Simulation summary

[r2SCAN] In2MgPt8 (Immm): EFG Vzz (Mg) = -0.36 ×10²¹ V/m², asymmetry parameter of the electric field gradient at Mg = 0.31, Mg quadrupolar coupling magnitude = 1.71 MHz, highest pure quadrupole resonance frequency of magnesium = 0.504 MHz, EFG Vzz (In) = -9.77 ×10²¹ V/m², asymmetry parameter of the electric field gradient at In = 0.38
[r2SCAN] Rb3CmSb2O6 (P-3m1): me* = 0.91 m_e
[r2SCAN] BaCaO3Pt (C2/m): Ca quadrupolar coupling magnitude = 2.44 MHz, highest pure quadrupole resonance frequency of calcium = 0.522 MHz
[r2SCAN] GaNi2V (I4/mmm): EFG Vzz (Ni) = 0.95 ×10²¹ V/m², asymmetry parameter of the electric field gradient at Ni = 0.00, Ni quadrupolar coupling magnitude = 3.71 MHz, highest pure quadrupole resonance frequency of nickel = 1.85 MHz, EFG Vzz (V) = 2.53 ×10²¹ V/m², asymmetry parameter of the electric field gradient at V = 0.00